DFT results

Re5WZr3 (100) surface (Cmcm) | r2SCAN | work function φ: 4.39 eV
AsRbSeZr (R3m) | r2SCAN | volumetric mass density: 4.96 g cm⁻³ | E_hull (compound itself excluded from the hull): 75 meV atom⁻¹ | cohesive energy (E_coh): 4.25 eV per atom